DFT results

PBEsol on r2SCAN geometries predicts that an extra Ni atom in ordinary-density amorphous SiO2 built by bond switching (Fermi level in the centre of the gap) (remark: not checked against measurements; the glass is a bond-switching model) has a most stable charge state of 0.00 e.

HSE06 on r2SCAN geometries gives Cu_i at the Te core of the interstitial Frank partial dislocation in CdTe (No. 216) (b = 1/3⟨111⟩, ξ = ⟨110⟩, SF plane (111), best core geometry from the search, supercell length 18.5 Å per defect along the line) (remark: not checked against measurements) a ground-state charge of the core-segregated defect with EF at the middle of the band gap of 1 e and an equilibrium charge state q in the bulk for EF = E_VBM + Eg/2 of 1 e.

r2SCAN+rVV10 on r2SCAN geometries gives Ta_i in amorphous SiO2 (Fermi level in the centre of the gap) (remark: not checked against measurements; a learned potential made the glass) a most stable charge state of 1 e.

DD-PBE0 on r2SCAN geometries predicts that Al_i in amorphous GeSe2 (Fermi level in the centre of the gap) (remark: not checked against measurements; a learned potential made the glass; the cell was lower at charge 0, which isn't counted; the guest binds to a flaw of the glass in some cells) has a most stable charge state of 1 e.